gas-phase abstraction Ru(cymene)(tmm) + OH → Ru(cyclo[C(CH(CH3)2)CHCHC(CH2)CHCH])(tmm) + H2O, cymene: p-cymene, tmm: trimethylenemethane; transition-state theory with Eckart tunneling on r²SCAN-D4//ωB97X-D3(BJ) (remark: not checked against measurements; overstated, as the saddle lies below the reactants); log10 k at 100 °C (high-pressure limit, k in cm³ molecule⁻¹ s⁻¹): -9.3; log10 k at 200 °C (high-pressure limit, k in cm³ molecule⁻¹ s⁻¹): -9.2; log10 k at 300 °C (high-pressure limit, k in cm³ molecule⁻¹ s⁻¹): -9.2; log10 k at 400 °C (high-pressure limit, k in cm³ molecule⁻¹ s⁻¹): -9.3
gas-phase abstraction Ir(MeCp)(chd) + NH2 → Ir(cyclo[C(CH2)CHCHCHCH])(chd) + NH3, chd: 1,3-cyclohexadiene; transition-state theory with Eckart tunneling on r²SCAN-D4//ωB97X-D3(BJ) (remark: not checked against measurements); log10 k at 100 °C (high-pressure limit, k in cm³ molecule⁻¹ s⁻¹): -14.2; log10 k at 200 °C (high-pressure limit, k in cm³ molecule⁻¹ s⁻¹): -14.1; log10 k at 300 °C (high-pressure limit, k in cm³ molecule⁻¹ s⁻¹): -14.0; log10 k at 400 °C (high-pressure limit, k in cm³ molecule⁻¹ s⁻¹): -13.9
gas-phase reaction Hf(CH3)2Cp2 + Si(OH)(CH3)(OSiH3)2 → Hf(OSi(CH3)(OSiH3)2)(CH3)Cp2 + CH4, second reactant: a molecular model of a silanol beside a methyl; surface modeled: a low-k organosilicate; transition-state theory with Eckart tunneling on r²SCAN-D4//ωB97X-D3(BJ) (remark: not checked against measurements; overstated, as the saddle lies below the reactants); log10 k at 100 °C (high-pressure limit, k in cm³ molecule⁻¹ s⁻¹): -18.5; log10 k at 200 °C (high-pressure limit, k in cm³ molecule⁻¹ s⁻¹): -18.5; log10 k at 300 °C (high-pressure limit, k in cm³ molecule⁻¹ s⁻¹): -18.5; log10 k at 400 °C (high-pressure limit, k in cm³ molecule⁻¹ s⁻¹): -18.4
gas-phase ligand exchange via proton transfer TaCl₅ + CH₃CH(CH₃)OH → Ta(CH₃CH(CH₃)O)Cl₄ + HCl; transition-state theory with Eckart tunneling on r²SCAN-D4//ωB97X-D3(BJ) (remark: the same calculation in ωB97M-V missed its lab check on rates; overstated, as the saddle lies below the reactants); log10 k at 100 °C (high-pressure limit, k in cm³ molecule⁻¹ s⁻¹): -12.0; log10 k at 200 °C (high-pressure limit, k in cm³ molecule⁻¹ s⁻¹): -12.7; log10 k at 300 °C (high-pressure limit, k in cm³ molecule⁻¹ s⁻¹): -13.1; log10 k at 400 °C (high-pressure limit, k in cm³ molecule⁻¹ s⁻¹): -13.3